Computed values

crystal	space group	system	theory	remark	change in unrelaxed cleavage energy per Sb atom with respect to the pristine crystal [eV]	critical stress σ<sub>c</sub> for rigid cleavage, estimated at the r²SCAN peak-stress opening [GPa]	relative change in cohesive strength vs. the pure crystal (estimated at the r2SCAN peak-stress separation) [%]
Cu	Fm-3m	cleavage along a (111) plane doped with Sb at Cu sites, Sb coverage 4.52 atoms nm⁻² or 1 per 4 primitive 1×1 cells, no net cell charge, cleavage through a 2.06 Å interlayer gap	RPBE on rescaled r²SCAN geometries	not checked against measurements	-1.22	12.0	-30.7
Si	Fd-3m	cleavage along a (111) plane doped with Sb at Si sites, Sb coverage 1.95 atoms nm⁻² or 1 per 4 primitive 1×1 cells, no net cell charge, cleavage through a 2.36 Å interlayer gap	PBEsol on rescaled r²SCAN geometries	not checked against measurements	-1.48	18.7	-12.6